Q: What does PBEsol give for the (100) surface of Cs2YbCl4 (I4/mmm) (5.3 Å film)?
A: The electron affinity (EA) is 1.3 eV.

Q: What does HSE03 give for hexagonal Gd$_{2}$O$_{2}$S (11$\bar{2}$0) (No. 164) (3.8 Å film)?
A: The electron affinity (EA) is 2.0 eV.

Task: estimate the r2SCAN result for the (11-20) surface of Hf2CN4 (P-3m1) (7.0 Å film).
Answer: electron affinity (EA) 2.7 eV

Task: estimate the HSE06 result for Al$_{3}$BP$_{3}$As (100) (No. 25) (9.2 Å film).
Answer: electron affinity (EA) 4.7 eV

Q: What does HSE06 give for ordered Mg$_{0.25}$Zn$_{0.75}$O (010) (No. 11) (6.0 Å film)?
A: The electron affinity (EA) is 3.8 eV.

Q: What does HSE06 give for BeP$_{2}$ (100) (No. 14) (7.9 Å film)?
A: The electron affinity (EA) is 3.8 eV.

Q: What does LDA give for ordered InAs$_{0.4}$Sb$_{0.6}$ (010) (No. 8) (4.5 Å film)?
A: The electron affinity (EA) is 3.9 eV.

Task: estimate the N12-SX result for the (11-20) surface of SrAuAs (P-6m2) (4.4 Å film) (remark: doubtful: this k-mesh is coarse for a metal).
Answer: electron affinity (EA) 2.5 eV

Q: What does mBEEF give for CoPTe (100) (No. 29) (5.8 Å film)?
A: The electron affinity (EA) is 4.7 eV.

Q: What does PBEsol+D3 give for a freestanding sheet of SbAsTe$_{3}$ (No. 62) (1 layer)?
A: The electron affinity (EA) is 3.9 eV.

Q: What does r2SCAN give for the (010) surface of Ge6SiC (Cm) (7.5 Å film)?
A: The electron affinity (EA) is 4.6 eV.

Q: What does TASK give for ordered Ga$_{0.2}$Al$_{0.8}$N (100) (No. 82) (7.0 Å film)?
A: The electron affinity (EA) is 4.2 eV.